Formula & Space group & System & observed & Functional & Remark & Result \\
\hline
rhombohedral Sc₂Rh₃Ge & R3̄m & - & - & r2SCAN+SOC & - & formation enthalpy -0.9 eV per atom \\
gray Se & - & biaxial ε_∥ = +4.5%, (0001) plane & - & rev-vdW-DF2 & - & strain-induced change in total energy 7.250 meV atom⁻¹; ⟨σ_∥⟩ (tension positive) 0.990 GPa \\
In3Al2N5 & Imm2 & - & Al0.40In0.60N (alloy, P63mc): optical gap = 2.3 eV (film, 298 K, apparent gap, high residual carrier concentration, optical transmittance) & r2SCAN & - & calculated VBM–CBM gap 1.1 eV \\
tetragonal Sn₂Cu & I4/mcm & - & - & optB86b-vdW & - & volume 21 Å³ per atom \\
trigonal RhPtNiAl₃ & P3m1 & ε_biax = -4.5% in the (0001) plane, all other strains zero & - & HSE06 & - & electronic DOS in a window of about ±0.2 eV centered on the Fermi energy 0.368 states/eV per atom \\
tetragonal Ag₂CdSiTe₄ & I4̄2m & - & - & HSE06 & - & calculated VBM–CBM gap 1.1 eV \\
GaB2As2Sb & Imm2 & - & - & HSE12s & - & electronic DOS in a window of about ±0.2 eV centered on the Fermi energy 0.038 states/eV per atom \\
LaCuO2 & P63/mmc & - & - & PBEsol+U & - & lowest zone-centre optic mode frequency (negative when imaginary) 31.64 cm⁻¹ \\
orthorhombic CGe₂Si₂ & Imm2 & - & - & r2SCAN & - & lowest zone-centre optic mode frequency (negative when imaginary) 79.87 cm⁻¹ \\
orthorhombic CsRb₃Sr₂Ca₂As₄ & Fmm2 & - & - & r2SCAN & - & a 10.62 Å; b 10.62 Å; cell parameter along the c axis 16.12 Å; mass density 3.451 g/cm^3; mean nearest-neighbor separation 3.200 Å; shortest Rb–neighbor distance in the first coordination shell 3.504 Å \\
tetragonal HfPt₂Au & I4/mmm & biaxial ε_∥ = +1%, (001) plane & - & r2SCAN-L & - & volume 17 Å³ per atom \\
trigonal La₃C₂ & P3̄m1 & - & - & PBEsol & - & lowest zone-centre optic mode frequency (negative when imaginary) 53.09 cm⁻¹; ab-plane electron-phonon resistivity at 300 K 101.7 μΩ·cm; phonon-limited resistivity along the c axis at 300 K 298.9 μΩ·cm; total EPC strength λ 0.685; electronic mean free path ℓ at 300 K 2.719 nm \\
monoclinic Bi₈Te₃S₉ & Pm & - & - & r2SCAN+D3(BJ) & - & calculated VBM–CBM gap 1.0 eV \\
tetragonal ScMo₂Si₂ & P4/mbm & - & - & r2SCAN & - & formation enthalpy -0.5 eV per atom \\
cubic Zr₃TiO & Pm3̄m & - & - & AM05+SOC & - & electronic DOS in a window of about ±0.2 eV centered on the Fermi energy 0.844 states/eV per atom \\
2H-YCuO₂ & P6₃/mmc & pressure: 5 GPa & - & HSE06+BSE & - & exciton binding energy (lowest direct state) 0.854 eV; refractive index at λ = 589 nm from the Bethe–Salpeter equation 2.381 \\
monoclinic MoSn₃S₆Se₂ & C2/m & - & - & r2SCAN+SOC & - & electronic DOS in a window of about ±0.4 eV centered on the Fermi energy 0.470 states/eV per atom \\
orthorhombic Sb₃GaN₂As₂ & Amm2 & at the lattice parameters of In₃GaN₂As₂ & - & r2SCAN & - & electronic DOS in a window of about ±0.2 eV centered on the Fermi energy 0.398 states/eV per atom \\
rhombohedral BaRhSi₂ & R3̄m & - & - & PET-OMAD-S (machine-learned potential) & - & bulk modulus K 83 GPa \\
Ag2HgSiSe4 & Pmn21 & on the lattice of Ag2HgSiS4 & - & r2SCAN & without LO-TO splitting & highest optical phonon frequency at Γ 474 cm⁻¹ \\
rhombohedral Sr₂AgP & R3̄m & - & - & PBEsol+D3(BJ) & - & volume 30 Å³ per atom \\
rhombohedral Mg₂Hg₂Se₃Te & R3m & - & - & PBEsol & - & lowest zone-centre optic mode frequency (negative when imaginary) 18.26 cm⁻¹ \\
Pt2SiGe3 & Pm & - & - & r2SCAN & - & formation enthalpy -0.3 eV per atom \\
monoclinic CsRbSn₂O₃ & C2 & - & - & MACE-MPA-0 (machine-learned potential) & - & bulk modulus K 16 GPa \\